Simulation summary

[DFT (LDA)] matlockite-type bismuth(III) oxychloride: calculated band gap = 2.4 eV; vs experiment: band gap = 3.21 eV (undoped)
[BLYP+D3(BJ)] Ga₇P₃Sb₄ (space group No. 160), -1% uniaxial strain parallel to [0001]: calculated band gap = 0.0 eV
[vdW-DF-cx] KSrHfBiO₆ (space group No. 216), under biaxial strain of +0.75% in the (001) plane: calculated band gap = 0.9 eV
[DFT-PBEsol] Y3Ga2N5 (space group C2/m): calculated band gap = 1.2 eV
[DFT-PBE] intermetallic Pd₃AuCu₄ (space group No. 25), -3% uniaxial strain parallel to [001]: calculated band gap = 0.0 eV
[HSE06@PBE] BiGaO₃ (bismuth gallium oxide) (space group No. 167): calculated band gap = 3.6 eV
[GW (G0W0 from PBE)] NaYAsBr (space group No. 160), 6 GPa: calculated band gap = 2.4 eV
[HSE06+D3(BJ)] rock-salt NaCl (space group No. 225): calculated band gap = 6.4 eV; vs experiment: band gap = 8.4 eV (rocksalt, 80 K, direct, Γ15(3/2)-Γ1 interband threshold, optical absorption)